Q: What does r2SCAN+rVV10 give for the clean Mo(211) surface after uptake of 6.2 N atoms/nm² (0.97 nm² cell) (remark: r2SCAN+rVV10's magnetism here may be an artefact; this method missed its lab check on level shifts)?
A: The electron work function is 4.57 eV and the shift in work function (ΔΦ) caused by the surface modification is 0.37 eV.

Q: What does rev-vdW-DF2//r2SCAN+rVV10 give for the clean Nb(110) surface after uptake of 1.1 I atoms/nm² (0.92 nm² cell) (remark: r2SCAN+rVV10 missed its lab check on level shifts)?
A: The electron work function is 4.47 eV and the shift in work function (ΔΦ) caused by the surface modification is -0.25 eV.

Task: estimate the r2SCAN result for a free-standing 1.43 nm thick (11-20) film of Cu2Al3 (P-3m1) (7 atomic layers) (remark: this method missed its lab check on elements' work functions).
Answer: Φ 4.55 eV

Task: estimate the r2SCAN+rVV10 result for the clean Ir(111) surface after uptake of 1.3 O atoms/nm² (0.76 nm² cell) (remark: this method missed its lab check on level shifts).
Answer: electron work function 5.74 eV and shift in work function (ΔΦ) caused by the surface modification 0.09 eV

Task: estimate the RPBE//r2SCAN+rVV10 result for the clean Au(100) surface after uptake of 8.9 S atoms/nm² (1.34 nm² cell) (remark: a rebuilt layer, which a real surface needn't reach; r2SCAN+rVV10 missed its lab check on level shifts).
Answer: electron work function 5.50 eV and shift in work function (ΔΦ) caused by the surface modification 0.65 eV

Task: estimate the RPBE on rescaled r2SCAN geometries result for a free-standing (111) slab, 3.95 nm thick, of elemental rhodium (Fm-3m) (18 atomic layers) (remark: this method missed its lab check on elements' work functions).
Answer: Φ 4.95 eV

Q: What does RPBE//r2SCAN+rVV10 give for a rearranged form of bare C54-TiSi2(001), after adsorbing 15.3 S per nm² (1.57 nm² cell) (remark: a rebuilt layer, which a real surface needn't reach)?
A: The electron work function is 4.84 eV and the shift in work function (ΔΦ) caused by the surface modification is 0.54 eV.

Q: What does PBEsol on rescaled r2SCAN geometries give for a freestanding 0.79-nm-diameter nanowire oriented along the [110] direction of zirconium trialuminide (I4/mmm) (D023 structure, 16 atoms per repeat, as Al12Zr4) (remark: this method missed its lab check on elements' work functions; run without spin, though it may be magnetic)?
A: The Φ is 3.98 eV.

Q: What does rev-vdW-DF2 give for an adlayer of acac on Al/Cu-terminated θ-CuAl2(101) (1.41 nm² cell, acac: acetylacetonate)?
A: The electron work function at a surface coverage of 2.8 nm⁻² is 2.55 eV, the average QTAIM (Bader) charge per adsorbate at 2.8 nm⁻² is -1.13 e, the electron work function at a surface coverage of 3.6 nm⁻² is 2.41 eV and the average QTAIM (Bader) charge per adsorbate at 3.6 nm⁻² is -1.22 e.

Task: estimate the rev-vdW-DF2 result for atomic fluorine adsorbed as a layer on Al-terminated NiAl(100) (1.0 nm² cell).
Answer: electron work function at a surface coverage of 1.0 nm⁻² 4.55 eV, average QTAIM (Bader) charge per adsorbate at 1.0 nm⁻² -0.91 e, electron work function at a surface coverage of 4.0 nm⁻² 4.73 eV, average QTAIM (Bader) charge per adsorbate at 4.0 nm⁻² -0.94 e, electron work function at a surface coverage of 6.0 nm⁻² 4.24 eV and average QTAIM (Bader) charge per adsorbate at 6.0 nm⁻² -0.95 e

Task: estimate the PBEsol result for a freestanding 0.87-nm-diameter nanowire oriented along the [110] direction of cobalt metal (Fm-3m) (14 atoms per repeat) (remark: this method missed its lab check on elements' work functions).
Answer: Φ 4.59 eV

Task: estimate the r2SCAN result for a free-standing (10-11) slab, 0.41 nm thick, of vanadium disilicide (P6_222) (9 atomic layers, both faces Si-terminated and cut 0.60 Å above the next Si layer) (remark: this method missed its lab check on elements' work functions; magnetic here, unlike the bulk, perhaps spuriously).
Answer: Φ 4.96 eV

Task: estimate the r2SCAN result for a free-standing (11-20) slab, 1.2 nm thick, of Ni2Al3 (P-3m1) (6 atomic layers) (remark: this method missed its lab check on elements' work functions).
Answer: Φ 4.80 eV

Task: estimate the r2SCAN result for a freestanding 0.47-nm-diameter nanowire oriented along the [2-1-10] direction of titanium (P6_3/mmc) (3 atoms per repeat) (remark: this method missed its lab check on elements' work functions; magnetic here, unlike the bulk, perhaps spuriously).
Answer: Φ 3.66 eV

Task: estimate the PBEsol result for a freestanding 0.47-nm-diameter nanowire oriented along the [111] direction of nickel (Fm-3m) (10 atoms per repeat) (remark: this method missed its lab check on elements' work functions).
Answer: Φ 4.53 eV

Q: What does r2SCAN give for a freestanding 1.49-nm-diameter nanowire oriented along the [110] direction of gold dialuminide (Fm-3m) (41 atoms per repeat, as Al27Au14) (remark: this method missed its lab check on elements' work functions; partly reconstructed from the ideal cut)?
A: The Φ is 4.27 eV.